[dielectric-dependent PBE0] a-Ga₂Ti₂O₇/ML molybdenum diselenide stack (remark: a learned potential made the glass; this method failed its lab check): calculated Eg of the dielectric = 5.362 eV
[dielectric-dependent PBE0] amorphous Ge0.6Ti0.4O2 on GaN (remark: a learned potential made the glass): calculated Eg of the dielectric = 6.540 eV
[dielectric-dependent PBE0] amorphous Ti0.9Si0.1O2 on monolayer WSe2 (remark: a learned potential made the glass; this method failed its lab check): calculated Eg of the dielectric = 5.001 eV
[dielectric-dependent PBE0] a-Hf₀.₉Si₀.₁O₁.₄₅N₀.₃₆/4H-SiC stack (remark: a learned potential made the glass): calculated Eg of the dielectric = 4.941 eV
[dielectric-dependent PBE0] a-Y₀.₉Ti₀.₁O₁.₅₅/gallium nitride stack (remark: a learned potential made the glass): calculated Eg of the dielectric = 5.743 eV
[dielectric-dependent PBE0] a-Zn₀.₉Y₀.₁O₁.₀₅/InAlAs₂ stack (remark: a learned potential made the glass; this method failed its lab check): calculated Eg of the dielectric = 3.213 eV
[dielectric-dependent PBE0] a-Lu₀.₇Al₀.₃O₁.₅/4H-SiC stack (remark: a learned potential made the glass): calculated Eg of the dielectric = 6.137 eV
[dielectric-dependent PBE0] a-HfSnO₄/gallium nitride stack (remark: a learned potential made the glass): calculated Eg of the dielectric = 4.340 eV
[dielectric-dependent PBE0] a-Tb₀.₈Ge₀.₂O₁.₁₆N₀.₂₉/4H-SiC stack (remark: a learned potential made the glass; 4f levels left out): calculated Eg of the dielectric = 4.134 eV
[dielectric-dependent PBE0] a-Al₀.₉Y₀.₁O₀.₉₁N₀.₃₉/gallium nitride stack (remark: a learned potential made the glass): calculated Eg of the dielectric = 5.248 eV
[dielectric-dependent PBE0] a-Y₀.₇Ga₀.₃O₁.₅/indium arsenide stack (remark: a learned potential made the glass; this method failed its lab check): calculated Eg of the dielectric = 5.533 eV
[dielectric-dependent PBE0] a-Be₂La₂O₅/Si₃Ge stack (remark: a learned potential made the glass; this method failed its lab check): calculated Eg of the dielectric = 5.900 eV
[dielectric-dependent PBE0] a-SiO₀.₈N₀.₈/ML tungsten disulfide stack (remark: a learned potential made the glass; this method failed its lab check): calculated Eg of the dielectric = 6.428 eV
[dielectric-dependent PBE0] a-La₀.₉Sc₀.₁O₁.₅/silicon stack (remark: a learned potential made the glass; this method failed its lab check): calculated Eg of the dielectric = 4.991 eV
[dielectric-dependent PBE0] amorphous Zr0.6Ti0.4O2 on GaN (remark: a learned potential made the glass): calculated Eg of the dielectric = 4.989 eV
[dielectric-dependent PBE0] a-Ti₀.₉Si₀.₁O₂/3C-SiC stack (remark: a learned potential made the glass; this method failed its lab check): calculated Eg of the dielectric = 5.001 eV
[dielectric-dependent PBE0] a-Lu₀.₆Hf₀.₄O₁.₂₄N₀.₃₁/Ge₇Sn stack (remark: a learned potential made the glass; this method failed its lab check): calculated Eg of the dielectric = 4.579 eV
[dielectric-dependent PBE0] a-Si₀.₉Sc₀.₁O₁.₉₅/ML tungsten disulfide stack (remark: a learned potential made the glass; this method failed its lab check): calculated Eg of the dielectric = 9.127 eV
[dielectric-dependent PBE0] a-Mg₀.₉Ge₀.₁O₁.₁/4H-SiC stack (remark: a learned potential made the glass): calculated Eg of the dielectric = 5.743 eV
[dielectric-dependent PBE0] amorphous Al2O3 on GaP (remark: a learned potential made the glass; this method failed its lab check): calculated Eg of the dielectric = 7.250 eV
[dielectric-dependent PBE0] amorphous Hf0.5Nb0.5O1.37N0.59 on GaN (remark: a learned potential made the glass): calculated Eg of the dielectric = 3.653 eV
[dielectric-dependent PBE0] a-Y₀.₇Hf₀.₃O₁.₄₁N₀.₁₆/4H-SiC stack (remark: a learned potential made the glass): calculated Eg of the dielectric = 5.026 eV
[dielectric-dependent PBE0] a-Al₀.₇Ti₀.₃O₁.₆₅/ML tungsten disulfide stack (remark: a learned potential made the glass; this method failed its lab check): calculated Eg of the dielectric = 6.059 eV
[dielectric-dependent PBE0] a-Nb₀.₆Ga₀.₄O₂.₁/gallium nitride stack (remark: a learned potential made the glass): calculated Eg of the dielectric = 5.551 eV